Computed values

[PBEsol+D3(BJ)] CSiO4 (P2_1, #4): calculated width of the largest electronic gap close to EF = 6.348 eV, calculated occupied-unoccupied gap = 6.348 eV
[r2SCAN+rVV10] ruthenium triiodide (R-3, #148), atomically thin sheet, 2-layer: electronic density of states near the Fermi level (within about 0.2 eV) = 1.035 states/eV per atom
[r2SCAN+D3(BJ)-ATM] Nb11Mo (Cmmm, #65): mean atomic volume = 17.6 Å^3/atom
[SCAN+rVV10] MgAu6 (P4/mmm, #123): electronic density of states near the Fermi level (within about 0.4 eV) = 0.270 states/eV per atom
[HSE06] La8Al2Ge (C2/m, #12), (001)-oriented surface, 13.4 Å thick: electronic density of states near the Fermi level (within about 0.2 eV) = 0.730 states/eV per atom
[HSE06] Y2MnS4 (Cmc2_1, #36), N substitutional on S (site 4 of 4), substitution level 1/16 (remark: not the ground state): ΔE_sub = 3.06 eV
[r2SCAN] Mn3Al10 (P6_3/mmc, #194), Fe substitutional on Mn, substitution level 1/6: electronic density of states near the Fermi level (within about 0.4 eV) = 0.372 states/eV per atom, spin polarisation in the vicinity of the Fermi level = -14.40 %, M_tot per cell = 10.83 Bohr magnetons, highest spin moment of any atom = 2.173 Bohr magnetons
[PBEsol] MgHg3STe3 (Cm, #8): mean atomic volume = 31.6 Å^3/atom
[r2SCAN0] Sn3Si3N8 (C2), neutral N vacancy (site 1 of 4), 28-atom cell (remark: doubtful): calculated width of the largest electronic gap close to EF = 1.858 eV
[GAM] NbV2Mo (P4/mmm, #123), neutral Nb antisite on the Mo site, 32-atom supercell, referenced to the pure elements (remark: doubtful: it includes the strain energy of another functional's geometry): defect formation enthalpy ΔHf = 0.42 eV
[PBEsol] Co4PdNi (P3m1), (11-20) surface, 7.6 Å film: mean distance to the closest neighbouring atom = 2.386 angstrom, slab thickness between the outermost nuclei = 6.949 angstrom, minimum distance between any two atoms = 2.338 angstrom
[MACE-MPA-0 (machine-learned potential)] InSc3O6 (Cm, #8): E_form = -3.14 eV per atom
[HSE06] YSc3Al2N6 (C2/m, #12), neutral N vacancy (next to 1 Al, 3 Sc and 2 Y), 36-atom supercell, referenced to the pure elements (remark: doubtful: it includes the strain energy of another functional's geometry): defect formation enthalpy ΔHf = 3.76 eV
[PBEsol] HgHfTiAg (Cmm2): Debye temperature ΘD from the average sound velocity = 237.8 K
[rVV10] chalcopyrite CuAlS2 (I-42d), Pt substituting for Cu, 1 in 8: M_tot per cell = 0.997 Bohr magnetons, highest spin moment of any atom = 0.432 Bohr magnetons
[HSE06] Hf8C2N3 (C2/m, #12), (100)-oriented surface, 10.5 Å thick: electronic density of states near the Fermi level (within about 0.2 eV) = 0.428 states/eV per atom
[AM05] Ti3GaC (Cmcm, #63) (remark: doubtful: it includes the strain energy of another functional's geometry): E_form = -0.71 eV per atom
[r2SCAN+D3(BJ)] 2H-SnS2 (P-3m1), Ta substituting for Sn, 1 in 9: calculated occupied-unoccupied gap = 0.000 eV
[BEEF-vdW] BaNiSnGe2 (I4mm, #107) (remark: doubtful: it includes the strain energy of another functional's geometry): E_form = -0.41 eV per atom
[r2SCAN] SrMg2PtSi (I4mm, #107): electronic density of states near the Fermi level (within about 0.4 eV) = 0.390 states/eV per atom
[r2SCAN] In2Ga5Sb7 (I-4m2, #119): lattice parameter a = 4.422 angstrom, c = 43.82 angstrom
[r2SCAN] TiW3 (Immm), (010) surface, 8.9 Å film: surface formation energy = 3.10 J/m2
[sX-LDA] strontium monotelluride (P6_3/mmc, #194), (10-10)-oriented surface, 11.9 Å thick (remark: doubtful: it includes the strain energy of another functional's geometry): surface formation energy = 0.53 J/m2
[LDA] SrFeO2Cl (C2/m) (remark: not the ground state): calculated energy gap = 0.00 eV
[LDA] MnAsS4, Sn substitutional on As in a sheet, substitution level 1/6: electronic density of states near the Fermi level (within about 0.4 eV) = 0.230 states/eV per atom, spin polarisation in the vicinity of the Fermi level = -23.05 %, M_tot per cell = 13.44 Bohr magnetons, highest spin moment of any atom = 2.865 Bohr magnetons
[PBEsol] Au2Sn2Sb (Cmc21), Pb substituting for Sn (next to 3 Au and 1 Sb), 1 in 12: electronic density of states near the Fermi level (within about 0.4 eV) = 0.389 states/eV per atom
[HSE06+BSE] MgAl2HfO6 (R3): lowest direct exciton binding energy = 0.830 eV, energy of the lowest optically active exciton = 6.250 eV, 589 nm refractive index with excitonic contributions included = 1.946
[optB88-vdW] HfZrB4 (P6/mmm), (11-20) surface, 6.3 Å film (remark: doubtful: it includes the strain energy of another functional's geometry): surface formation energy = 3.68 J/m2
[HSE06] molybdenum diphosphide (Cmc2_1, #36), Sb substitutional on P (4-fold site), substitution level 1/24: electronic density of states near the Fermi level (within about 0.4 eV) = 0.116 states/eV per atom
[HSE12s] Hf2TiN (Immm, #71): electronic density of states near the Fermi level (within about 0.2 eV) = 0.350 states/eV per atom, average vF = 4.758 10⁵ m/s
[r2SCAN] TiRu3Al2 (P-3m1, #164), (10-10)-oriented surface, 11.1 Å thick: mean distance to the closest neighbouring atom = 2.547 angstrom, slab thickness between the outermost nuclei = 9.670 angstrom, minimum distance between any two atoms = 2.509 angstrom
[HSE06] BaSr2Pd (Cmcm, #63), (001)-oriented surface, 10.4 Å thick: WF = 2.46 eV